CsPt₂S₃ (R-3m) was studied in r2SCAN, where its mean electron effective mass equals 0.53 m_e.

Bi₂InSbS₆ (R3m) was studied in rVV10, where its mean electron effective mass equals 0.22 m_e.

In₃AlGa₂P₆ (P31m) (-1% biaxial strain in the (0001) plane) was studied in PBE+D4, where its mean electron effective mass equals 0.13 m_e.

cubic RbPbI3 (Pm-3m) was studied in PBE, where its mean electron effective mass equals 0.15 m_e.

Within PBE, Ba₂AgSb (Fm-3m) (+1% biaxial strain in the (110) plane, other dimensions held) (remark: doubtful: the gap is so narrow that the bands may be inverted) is found to have a mean electron effective mass of 0.15 m_e.

Within PBEsol, cubic potassium hexachlorotellurate is found to have a mean electron effective mass of 0.51 m_e.

BST50 (Pm) was studied in vdW-DF-cx, where its mean electron effective mass equals 0.64 m_e.

InAlSb2 (Cm) (+2% uniaxial strain along [001]) was studied in PBEsol, where its mean electron effective mass equals 0.04 m_e.

ordered Ge₀.₄Si₀.₆ (Imm2) (+0.5% uniaxial strain along [001]) was studied in r2SCAN, where its mean electron effective mass equals 0.27 m_e.

Sr₂ZrPbO₆ (P4/mmm) was studied in AM05, where its mean electron effective mass equals 0.23 m_e.

HfZr₂SiO₈ (Pmm2) was studied in r2SCAN+rVV10, where its mean electron effective mass equals 0.43 m_e.

HfZrTi2O8 (Cm) (+2.25% shear strain between [010] and [100]) was studied in r2SCAN (remark: doubtful), where its mean electron effective mass equals 2.37 m_e.